The recoil ejection of AlCl2 from the surface of rearranged form of amorphous Al2O3 with OH, then modified (OH replaced by Cl: 5.4 per nm²) (kick along the outward normal to the group AlCl2 as a whole, which has 2 Al-O bonds to the surface and whose Al lies 1.77 Å below the highest atom, 1.11 nm² cell at 0 K) was studied in DFT (r2SCAN) (remark: a learned potential made the glass), where its ⟨d(Al-O)⟩ to the surface before the kick equals 1.80 Å, its mean aluminum-chlorine bond length within the group before the kick equals 2.12 Å, its total Bader charge of the group before recoil equals 0.83 e, its net atomic charge from Bader analysis of the Al atom about to be kicked equals 2.43 e and its mean Bader charge on the bonded O neighbors before the kick equals -1.66 e.